{"formula": "K3Na3Ni4O8", "sg": "No. 1", "case": "temperature: 300", "xc": "r²SCAN+U", "remark": "without scattering by spins", "maximum directional κL at room temperature from the r2SCAN+U phonon Boltzmann transport equation [W m-1 K-1]": 2.35, "directionally averaged isotopically pure lattice thermal conductivity κ_lat at room temperature from the Boltzmann transport equation with r²SCAN+U [W m-1 K-1]": 1.46, "lattice thermal conductivity along the a axis at room temperature from the Boltzmann transport equation with r2SCAN+U [W m-1 K-1]": 0.82, "lattice thermal conductivity along the b axis at room temperature (BTE, r2SCAN+U) [W m-1 K-1]": 0.91, "c-axis lattice thermal conductivity at room temperature from the Boltzmann transport equation with r2SCAN+U [W m-1 K-1]": 2.35}
{"formula": "BaMgMo3O8", "sg": "No. 186", "case": "temperature: 300", "xc": "r²SCAN+U", "maximum directional κL at room temperature from the r2SCAN+U phonon Boltzmann transport equation [W m-1 K-1]": 10.69, "directionally averaged isotopically pure lattice thermal conductivity κ_lat at room temperature from the Boltzmann transport equation with r²SCAN+U [W m-1 K-1]": 8.53, "four-phonon contribution to the total scattering rate of heat-carrying phonons at room temperature (BTE, r2SCAN+U) [%]": 4.0, "Λ50 (r2SCAN+U phonon BTE, 300 K) [nm]": 41.8, "lattice thermal conductivity along the a axis at room temperature from the Boltzmann transport equation with r2SCAN+U [W m-1 K-1]": 10.69, "lattice thermal conductivity along the b axis at room temperature (BTE, r2SCAN+U) [W m-1 K-1]": 10.69}
{"formula": "NiCr2O7", "sg": "P21/c", "case": "temperature: 300", "xc": "r²SCAN+U", "remark": "without scattering by spins", "maximum directional κL at room temperature from the r2SCAN+U phonon Boltzmann transport equation [W m-1 K-1]": 3.83, "directionally averaged isotopically pure lattice thermal conductivity κ_lat at room temperature from the Boltzmann transport equation with r²SCAN+U [W m-1 K-1]": 3.06, "lattice thermal conductivity along the a axis at room temperature from the Boltzmann transport equation with r2SCAN+U [W m-1 K-1]": 3.68, "lattice thermal conductivity along the b axis at room temperature (BTE, r2SCAN+U) [W m-1 K-1]": 2.41, "c-axis lattice thermal conductivity at room temperature from the Boltzmann transport equation with r2SCAN+U [W m-1 K-1]": 3.26}
{"formula": "Cu2MoO4", "sg": "No. 15", "case": "temperature: 300", "xc": "r²SCAN+U", "maximum directional κL at room temperature from the r2SCAN+U phonon Boltzmann transport equation [W m-1 K-1]": 7.38, "directionally averaged isotopically pure lattice thermal conductivity κ_lat at room temperature from the Boltzmann transport equation with r²SCAN+U [W m-1 K-1]": 3.69, "four-phonon contribution to the total scattering rate of heat-carrying phonons at room temperature (BTE, r2SCAN+U) [%]": 23.5, "Λ50 (r2SCAN+U phonon BTE, 300 K) [nm]": 16.4, "lattice thermal conductivity along the a axis at room temperature from the Boltzmann transport equation with r2SCAN+U [W m-1 K-1]": 6.83, "lattice thermal conductivity along the b axis at room temperature (BTE, r2SCAN+U) [W m-1 K-1]": 1.37}